We ran LAK ΔSCF on r2SCAN geometries on the O atom (of those within 4 Å) whose 1s level changes most at an O vacancy holding one H (charge -1; with two electrons trapped on metals) in amorphous In-Zn oxide (In:Zn = 2:1) (remark: not checked against measurements; a learned potential made the glass; most sites may ionize in a larger cell; some sites aren't minima in HSE06; some sites include a lasting rearrangement of the glass; most sites are probably less stable than at charge +1) and found that its 1σ of the O 1s CLS (N = 22 sites) is 0.41 eV.